First-principles data

formula & symmetry & method & remark & mixing enthalpy with respect to R-3 K3YCl6 and R-3 Na3YCl6 [meV per atom] \\
\hline
K2NaYCl6 & R-3 & r2SCAN & doubtful: the cell and its end members may not have kept one structure & -12.19 \\